Simulation summary

According to HSE06+D3, C18Cl12 [C2/c] has a computed energy band gap of 2.8 eV. At the r2SCAN level, NiGe [P63/mmc, hexagonal] shows a density of electronic states g(E) within roughly 0.2 eV on either side of the Fermi level of 0.458 states/eV per atom, an average Fermi velocity of 7.089 10⁵ m/s and an energy relative to the P213 phase of -146.3 meV/atom. At the r2SCAN+rVV10 level, Sn2NiF6 [P-3, trigonal] (spins antiparallel between neighbouring (10-10) planes) shows a largest atomic spin magnetic moment of 1.747 μ_B and a relative energy E_rel (FM-initialized state taken as zero) of -0.42 meV per Ni atom. At the PET-MAD-S 1.6 (machine-learned potential) level, LiAlSe2 [I4/mcm, tetragonal] shows a volume per atom of 21 Å3/atom. According to MACE-MPA-0 (machine-learned potential), HgGaF5 [Immm, orthorhombic] has a lowest zone-center optical phonon frequency (negative if imaginary) of -55.42 cm⁻¹. At the HSE06 level, Ag3TaSSe3 [R3m, rhombohedral] ((11-20)-plane biaxial strain: +1%) shows an electron effective mass of 0.52 m_e. According to r2SCAN, Fe2NiPdTe8 [C2/m, monoclinic] (lattice fixed to that of Fe2PdPtTe8) has a density of electronic states g(E) within roughly 0.4 eV on either side of the Fermi level of 0.521 states/eV per atom, a degree of spin polarisation around E_F of -26.11 % and a largest atomic spin magnetic moment of 1.493 μ_B. At the r2SCAN+rVV10 level, C18H10Cl2 [P-1] (at 2 GPa) shows a m_h* (harmonic average over directions) of 2.246 m_e. At the PET-OMat-S (machine-learned potential) level, Hf3SbN [Pm-3m, cubic] shows a heat of formation of -0.7 eV per atom. According to mBJ, CsKNa2Mg4Bi4 [I4mm, tetragonal] has a computed direct gap E_g,dir of 1.172 eV. At the PBE0 level, wurtzite InN [P63mc, hexagonal] (+4.5% [11-20]/[1-100] shear strain) shows a strain energy E_s of 6.110 meV/atom and a shear stress of 2.864 GPa. At the LDA level, Rb2PdO2 [Immm, orthorhombic] shows a volume per atom of 17 Å3/atom. At the SCAN+rVV10 level, C14H12F12I2N2 [P-1, triclinic] (6 GPa) (remark: doubtful) shows a m_h* (harmonic average over directions) of 2.997 m_e. According to r2SCAN, Co2AlSn2 [P-3m1, trigonal] has a volume per atom of 16 Å3/atom. According to PBEsol, Ge2STe [R3m, rhombohedral] ((0001)-plane biaxial strain: -0.75%) (remark: without LO-TO splitting) has a highest-frequency Γ mode without LO–TO splitting of 212 cm⁻¹. According to r2SCAN, Ta2TiGe [Cmcm, orthorhombic] has a Debye characteristic temperature from elastic data of 283.3 K.